Simulation summary

HSE06 + one-dimensional multiphonon theory run on 4H-SiC, Mg–Si complex (Mg_Si–Si_C), h site of Si, k site of C, net magnetization 1 μB in the +1 charge state and 0 μB in the 0 charge state, 0 charge state in a metastable structure (remark: it has rearranged away from the named sites; one charge is never the lowest (negative U); near or past the s-wave limit, so it only shows fast capture; depends on where the coupling is taken; such values missed their lab check badly, and real capture can be far faster) finished: hole-capture cross section of the 0 charge state at 300 K, direct multiphonon process = 1.3e-14 cm², hole-capture cross section of the 0 charge state at 150 K, direct multiphonon process = 1.4e-14 cm², hole-capture cross section of the 0 charge state at 450 K, direct multiphonon process = 1.4e-14 cm², hole trapping coefficient at 300 K via direct multiphonon emission, trap charge state 0 prior to capture = 1.2e-07 cm³/s, Ea of the hole-capture cross-section σp(T) around 300 K (initial charge state q = 0) = 0.00 eV